LiSb3O4F2 in Amm2 by r²SCAN (remark: doubtful: two programs disagree under PBEsol) → c lattice constant 11.78 angstrom
Cr2V3 in Fmmm, #69 by r²SCAN → c lattice constant 14.58 angstrom, density ρ 6.896 g cm⁻³, average distance from Cr to its 8 nearest neighbors 2.505 angstrom
PtS in P42/m, -4.5% uniaxial strain along [110] by r²SCAN → c lattice constant 6.696 angstrom, density ρ 11.14 g cm⁻³, average nearest-neighbour interatomic distance 2.314 angstrom, shortest S nearest-neighbour distance 2.289 angstrom, longest center-to-vertex distance in the S coordination polyhedron 2.351 angstrom, ⟨ε⊥⟩ 1.539 %; vs experiment: unstrained PtS (cooperite, P42/mmc): density = 10.292 g/cm³ (from unit cell)
Cl5Fr2OW in I4mm, #107, biaxially strained by +1% in the (001) plane by r²SCAN (remark: doubtful: two programs disagree under PBEsol) → c lattice constant 10.68 angstrom, shortest W nearest-neighbour distance 1.703 angstrom, longest center-to-vertex distance in the W coordination polyhedron 1.703 angstrom, εzz (z normal to the (001) plane) -0.924 %
GaGeInTe3 in I4mm, #107, biaxially strained by +1% in the (100) plane by r²SCAN → c lattice constant 19.31 angstrom, density ρ 6.205 g cm⁻³, average nearest-neighbour interatomic distance 2.877 angstrom, shortest Ge nearest-neighbour distance 2.756 angstrom, longest center-to-vertex distance in the Ge coordination polyhedron 2.987 angstrom, εzz (z normal to the (100) plane) -0.702 %
MoGeO2 in R-3m, -3% uniaxial strain along [11-20] by r²SCAN → c lattice constant 20.78 angstrom, density ρ 7.196 g cm⁻³, average nearest-neighbour interatomic distance 2.102 angstrom, shortest O nearest-neighbour distance 2.100 angstrom, longest center-to-vertex distance in the O coordination polyhedron 2.109 angstrom, ⟨ε⊥⟩ 0.695 %
BaCaF2 in R-3m, #166, +0.8% axial strain in the [11-20] direction by r²SCAN → c lattice constant 18.87 angstrom, density ρ 3.388 g cm⁻³, average nearest-neighbour interatomic distance 2.357 angstrom, shortest Ca nearest-neighbour distance 2.246 angstrom, longest center-to-vertex distance in the Ca coordination polyhedron 2.246 angstrom, ⟨ε⊥⟩ -0.252 %
AsGa4N3 in P3m1, #156, biaxially strained by -1.5% in the (10-10) plane by r²SCAN → c lattice constant 11.11 angstrom, density ρ 6.071 g cm⁻³, average nearest-neighbour interatomic distance 1.991 angstrom, shortest Ga nearest-neighbour distance 1.929 angstrom, longest center-to-vertex distance in the Ga coordination polyhedron 2.027 angstrom, εzz (z normal to the (10-10) plane) 1.208 %
As5BGa4 in R3m, #160, -0.5% axial strain in the [11-20] direction by r²SCAN → c lattice constant 47.90 angstrom, density ρ 5.279 g cm⁻³, average nearest-neighbour interatomic distance 2.331 angstrom, shortest Ga nearest-neighbour distance 2.407 angstrom, longest center-to-vertex distance in the Ga coordination polyhedron 2.450 angstrom, ⟨ε⊥⟩ 0.111 %
MoO6TiV2 in R3, #146, biaxially strained by -1.2% in the (11-20) plane by r²SCAN (remark: doubtful) → c lattice constant 14.13 angstrom, density ρ 5.475 g cm⁻³, εzz (z normal to the (11-20) plane) 1.917 %
Ag5Sn in R32, +1.2% biaxial strain in the (10-10) plane by r²SCAN → c lattice constant 14.64 angstrom, density ρ 9.882 g cm⁻³, average nearest-neighbour interatomic distance 2.912 angstrom, shortest Ag nearest-neighbour distance 2.902 angstrom, longest center-to-vertex distance in the Ag coordination polyhedron 2.987 angstrom, εzz (z normal to the (10-10) plane) -1.295 %
rhombohedral KNbO3 in R3m, +1% biaxial strain in the (10-10) plane by r²SCAN → c lattice constant 7.055 angstrom, density ρ 4.541 g cm⁻³, average nearest-neighbour interatomic distance 2.064 angstrom, shortest O nearest-neighbour distance 1.872 angstrom, longest center-to-vertex distance in the O coordination polyhedron 2.208 angstrom, εzz (z normal to the (10-10) plane) -0.808 %; vs experiment: unstrained KNbO3 (Amm2): density = 4.59 g/cm³ (298 K)